First-principles data

* Ca2Zn2GeSi in P-6m2: r²SCAN Bader partial charge averaged over Ca sites 1.41 e, Bader partial charge averaged over Zn sites -0.17 e, Bader partial charge averaged over Ge sites -1.28 e, Bader partial charge averaged over Si sites -1.21 e
* C<sub>16</sub>H<sub>16</sub>NO<sub>2</sub>Ru in P-1: r²SCAN+rVV10 ΔH<sub>f</sub> -0.13 eV/atom